Crystal, Case, Functional, Remark, Result
surface reaction SiH₄_ads → SiH₃_ads + H_ads on Ru(101̄5) with 8.9 × 10¹⁴ cm⁻² of preadsorbed O, 1.35 nm² cell, optB88-vdW//rev-vdW-DF2, "not checked against measurements; the layer rearranges into a higher form than its reference, and a lower one may exist; it may split as it lands; the search may have missed a lower arrangement of the layer", reaction energy for separately adsorbed reactants and products -0.67 eV
Si(110):H (1 H per top Si), "etch step (*Si)(*SiH)2SiH + F2(g) → (*Si)(*SiH)2SiF + HF(g) (F2 replacing H), 1.25 nm² cell", HSE06-D3(BJ)//r2SCAN+rVV10 with a ωB97M-V cluster correction, not checked against measurements, energy of the separated products relative to the separated reactants -6.73 eV
(110) surface of germanium with one F atop every top-layer Ge atom, "etch step (*Ge)(*GeF)2GeF + H(g) → (*GeF)2GeHF + *Ge• (H• breaking the Ge-Ge back bond), 1.36 nm² cell", rev-vdW-DF2//r2SCAN+rVV10, not checked against measurements, reaction energy from the separated reactants to the product -1.52 eV
reaction Al(N(CH3)2)I2* → Al(N(CH3)2)I* + I* on Al/Cu-terminated θ-CuAl2(101), -, optB88-vdW//rev-vdW-DF2, this method puts whole depositions too far uphill, reaction energy for separately adsorbed reactants and products 0.07 eV
reaction MoH2Cp2* → MoHCp2* + H* on Si-terminated Mo5Si3(110), -, optB88-vdW//rev-vdW-DF2, this method puts whole depositions too far uphill, reaction energy for separately adsorbed reactants and products -0.70 eV
fragmentation of surface-bound Mo(NH₂)(PF₃)₅ into surface-bound Mo(NH₂)(PF₃)₄ and PF₃ on the (001) face of beta-Mo₂N terminated by molybdenum and nitrogen, -, optB88-vdW//rev-vdW-DF2, this method puts whole depositions too far uphill, reaction energy for separately adsorbed reactants and products -2.42 eV
dissociation of adsorbed Ni(PF₃)₃ into adsorbed Ni(PF₃)₂ and PF₃ on the Al-terminated NiAl(100) surface, -, optB88-vdW//rev-vdW-DF2, this method puts whole depositions too far uphill, reaction energy for separately adsorbed reactants and products -2.33 eV
reaction Al(N(CH3)2)2(Cp)* → Al(N(CH3)2)(Cp)* + N(CH3)2* on Al-terminated D023-ZrAl3(110), -, rev-vdW-DF2, this method puts whole depositions too far uphill, reaction energy for separately adsorbed reactants and products -0.58 eV
(2×1) Si₀.₅Ge₀.₅(100) with one hydrogen atom chemisorbed on each atom of the surface dimers, "etch step (*Ge)(*GeH)(*Si)SiH + F2(g) → (*Ge)(*GeH)SiHF + *SiF (F2 breaking the Si-Si back bond), at the Si that starts bonded to H at 1.49, Si at 2.36, Ge at 2.40 and Ge at 2.45 Å, whose 2.36 Å bond breaks, 1.22 nm² cell", HSE06-D3(BJ)//r2SCAN+rVV10, not checked against measurements; one random arrangement of the alloy, reaction energy from separated reactants to product -6.83 eV
SiI₂N(CH₃)₂* decomposition to N(CH₃)₂* and SiI₂* over the Si-terminated (210) facet of HfSi (lattice parameters ordered b < c < a), -, optB88-vdW//rev-vdW-DF2, not checked against measurements, reaction energy for separately adsorbed reactants and products 0.17 eV
amorphous SiBCN with 8% H (modelled as Si28B24N54C8H10), "reaction B-N + HBr → B-Br + H-N of one molecule with one B-N bond, at one 1.46 Å bond picked for a low transition state, with the attacked B bonded to 2 N and 1 C, and the leaving N to 1 B and 2 Si at angles of 109° and 114° to the bond", rev-vdW-DF2 on r2SCAN+rVV10 geometries, the same calculation in r2SCAN+rVV10 missed its lab check on reaction energies; the glass is a bond-switching model; this glass's gap and easiest reactions may be those of defects; the molecule falls apart with no barrier; the attacked bond doesn't fully break, overall reaction energy from the free gas molecule and guest-free glass to the product (negative if downhill) -1.14 eV
amorphous Y2O3, "reaction Y-O + H2 → Y-H + H-O of one molecule with one Y-O bond, lowest found in a search over such bonds", r2SCAN+rVV10, this method missed its lab check on reaction energies; a learned potential made the glass; the search is unsure in glasses with a metal; the attacked bond doesn't fully break, overall reaction energy from the free gas molecule and guest-free glass to the product (negative if downhill) -0.11 eV
Ta(110) bearing 3.3 terrace Br per nm², "etch step *TaBr2 + *Br → TaBr3(g) (the Ta is an adatom, and takes Br from the terrace), 1.23 nm² cell", r2SCAN+rVV10, not checked against measurements, reaction energy to the most stable adsorbed product state found 0.19 eV
hydrogenated amorphous silicon carbide (SiC:H) with 42% H (modelled as Si40C44H60), "reaction Si-CH3 + CH3OH → Si-OCH3 + CH4 of one molecule with one Si-CH3 bond, mean over 3 typical bonds", r2SCAN+rVV10, this method missed its lab check on reaction energies; the glass is a bond-switching model, "net reaction energy (zero at infinitely separated molecule and glass, byproduct evolved as free gas, exothermic negative) -1.27 eV"
NiO(100) at zero adsorbate coverage, "etch step SOCl2(g) → Cl (on 1 Ni) + SOCl (on 2 Ni and 1 O), with the surface's Ni-O parted (SOCl2 breaking its S-Cl bond), 1.38 nm² cell", r2SCAN+rVV10, not checked against measurements; no Hubbard U, reaction energy from the separated reactants to the product -1.55 eV
cleavage of CH₃ from Si(CH₃)₂(OC(CH₃)(CHC(CH₃)(O))) to form Si(CH₃)(OC(CH₃)(CHC(CH₃)(O))) on Cu(111) (reactant and both products adsorbed), -, r2SCAN+rVV10//rev-vdW-DF2, not checked against measurements, reaction energy for separately adsorbed reactants and products 0.75 eV
decomposition of SiI₃OCH₃* to SiI₂OCH₃* + I* over silicon-terminated NbSi₂(101̄2) with preadsorbed oxygen (11.7 atoms/nm²), 1.53 nm² cell, rev-vdW-DF2, "not checked against measurements; the surface itself rearranges; the layer rearranges into a lower form than its reference; the layer rearranges into a higher form than its reference, and a lower one may exist; the layer has a lower arrangement that the search missed; may include a further rebuilding of the surface", reaction energy for separately adsorbed reactants and products -1.32 eV
CHCHCCO* → CHCHC* + CO* on Ir(100), -, RPBE//rev-vdW-DF2, not checked against measurements, reaction energy for separately adsorbed reactants and products -0.78 eV
reaction Rh(EtCp)(chd)* + H* → Rh(chd)* + EtCpH* on Rh(100), "EtCpH: 1-ethylcyclopentadiene, chd: 1,3-cyclohexadiene", RPBE//rev-vdW-DF2, this method puts whole depositions too far uphill, reaction energy for separately adsorbed reactants and products -1.21 eV
(110) MgF₂, "ligand transfer F* + SnCl4 → Cl* + SnFCl3, which hands Cl to a top Mg atom (originally bonded to 5 F), 1.58 nm² cell", ωB97M-V//r2SCAN+rVV10, not checked against measurements; the product has a lower form, "net reaction energy including product desorption, relative to the separated reactants 1.48 eV; reaction energy of the product desorption step 2.39 eV"
reaction Sc(N(CH3)2)2* → Sc(N(CH3)2)* + N(CH3)2* on Sc/Si-terminated ScSi(010) (axes c < a < b), -, RPBE//rev-vdW-DF2, this method puts whole depositions too far uphill, reaction energy for separately adsorbed reactants and products 0.73 eV
La₂Si₂O₇ glass, "reaction Si-O + HCl → Si-Cl + H-O of one molecule with one Si-O bond, at one 1.61 Å bond picked for a low transition state, with the attacked Si bonded to 4 O, and the leaving O to 1 Si and 2 La at angles of 99° and 109° to the bond", PBE0-D3(BJ) on r2SCAN+rVV10 geometries, the same calculation in r2SCAN+rVV10 missed its lab check on reaction energies; a learned potential made the glass; other bonds change too; the search is unsure in glasses with a metal; the molecule falls apart with no barrier; the attacked bond doesn't fully break; includes a lasting rearrangement of the glass, overall reaction energy from the free gas molecule and guest-free glass to the product (negative if downhill) -0.15 eV
reaction [CH3][N]1[SiH]2[N]([CH3])[C]12[CH3]* → [CH3][N]1[Si]2[N]([CH3])[C]12[CH3]* + H* on Ni/Si-terminated NiSi(010) (axes b < a < c), -, optB88-vdW//rev-vdW-DF2, not checked against measurements; a pose with a barely broken bond is lower, reaction energy for separately adsorbed reactants and products -0.01 eV
dissociation of adsorbed SiH₂I₂ into adsorbed SiH₂I and I on Co/Si-terminated CoSi(100) with 8.5 preadsorbed Cl atoms per nm², 1.17 nm² cell, optB88-vdW//rev-vdW-DF2, "not checked against measurements; the surface itself rearranges; it may split as it lands; the layer rearranges into a higher form than its reference, and a lower one may exist", reaction energy for separately adsorbed reactants and products 1.71 eV
dissociation step *Ru(CO)₄ → *Ru(CO)₃ + *CO on the (110) facet of RuAl terminated by both Al and Ru, -, RPBE//rev-vdW-DF2, this method puts whole depositions too far uphill; a bond is so stretched that an adsorbate may be little more than its pieces; a ligand is bound by another atom than usual, reaction energy for separately adsorbed reactants and products -0.12 eV
hydroxylated (0001) slab of hexagonal La₂O₃ bearing 10.0 OH per square nanometer of surface, "reaction O-H* + O-Zr(NMe2)3* → (O)2Zr(NMe2)2* + HNMe2 (later ligand exchange; following O-H* + Zr(NMe2)4 → O-Zr(NMe2)3* + HNMe2; the grafted Zr is bonded to one O and two OH of the surface), 1.20 nm² cell", ωB97M-V//r2SCAN+rVV10, not checked against measurements, E_rxn to fully separated products 0.31 eV; energy of reaction to the adsorbed products (desorption not included) -0.48 eV; E_des (product) 0.78 eV
4H-polytype SiC(0001) otherwise covered by H, "reaction SiF4(g) → SiF3* + F* (dissociative adsorption) at two neighbouring top atoms (bare Si and bare Si), 0.98 nm² cell", ωB97M-V//r2SCAN+rVV10, not checked against measurements; its electronic state is in doubt, reaction energy relative to the separated reactants -3.30 eV
reaction Ni(Cp)* → Ni(cyclo[CCHCHCHCH])* + H* on Si-terminated NiSi2(111) precovered with 15.6 Ni per nm², 1.15 nm² cell, RPBE//rev-vdW-DF2, this method puts whole depositions too far uphill, reaction energy for separately adsorbed reactants and products 1.12 eV
CaO(100) at zero adsorbate coverage, "ligand transfer O* + CCl4 → O-CCl3* + Cl*, which hands Cl to a top Ca atom (originally bonded to 5 O), 1.37 nm² cell", RPBE//r2SCAN+rVV10, not checked against measurements, reaction energy from the separated reactants to the product -1.93 eV
the reaction SiI2CH3* → SiICH3* + I* on Si/Ti-terminated Ti5Si3(0001), -, RPBE//rev-vdW-DF2, not checked against measurements; the program warned about an electronic state, reaction energy for separately adsorbed reactants and products -1.12 eV
the reaction Pt(CH3)2(Cp)* → Pt(CH3)(Cp)* + CH3* on Pt(111), -, RPBE//rev-vdW-DF2, "this method puts whole depositions too far uphill; an adsorbate's ring lies on the surface, and has nearly left its metal", reaction energy for separately adsorbed reactants and products -0.24 eV
"fluorinated β-Ga₂O₃(010), θ(F) = 11.6 nm⁻²", "ligand transfer F* + SiBr(CH3)3 → Br* + SiF(CH3)3, which hands Br to a top Ga atom (originally bonded to 3 F and 2 O), 1.37 nm² cell", r2SCAN+rVV10, "not checked against measurements; the ligand ends on another atom; the surface is metastable, as it has a lower form", "net reaction energy including product desorption, relative to the separated reactants -0.89 eV; reaction energy of the product desorption step 0.58 eV"